r2SCAN+rVV10 run on monoclinic YAlTe₂ (Pm, #6) finished: incompressibility = 56 GPa
r²SCAN run on rhombohedral BaSrO₂ (R3̄m, #166) finished: incompressibility = 83 GPa
r²SCAN run on hexagonal Ba₃Sc₂TeO₉ (P6₃mc, #186) finished: incompressibility = 114 GPa
r²SCAN run on Cu2O (Pn-3m) finished: incompressibility = 127 GPa [measured: bulk modulus = 111.96 GPa (298 K, adiabatic)]
r2SCAN+U run on monoclinic GdNiO₂ (C2/m, #12) finished: incompressibility = 119 GPa
r²SCAN run on monoclinic HfTaN (C2/m, #12) finished: incompressibility = 244 GPa
r²SCAN run on Mn2P3 (C2/m) finished: incompressibility = 75 GPa
r²SCAN run on orthorhombic CaFe₂AsN (Cmcm, #63) finished: incompressibility = 106 GPa
r²SCAN run on Ba4ZnTiTa2O12 (P4/mmm) finished: incompressibility = 163 GPa
r²SCAN run on hexagonal Y₃Mg₃Cu₂Ag (P6̄2m, #189) finished: incompressibility = 62 GPa
r2SCAN+rVV10 run on triclinic C₁₀H₁₆Li₄N₂O₁₀ (P1̄, #2) finished: incompressibility = 20 GPa
r²SCAN run on tetragonal SrNiGe₃ (I4mm, #107) finished: incompressibility = 83 GPa